Simulation summary

free-standing ZrO2 slab (parent phase: polar orthorhombic Pca21, orientation: (010), cation layers: 6), P along c, 2×1 supercell, clean faces, 1 Ge_Zr per 54 Å² cell, dopants in the subsurface cation layer / LDA on r2SCAN+rVV10 geometries (remark: not checked against measurements) / dopant solution energy (source: rutile GeO2, sink: monoclinic ZrO2) 0.021 eV per Ge / doping-induced shift of the dopant-side vacuum level relative to the far-side vacuum level -0.26 eV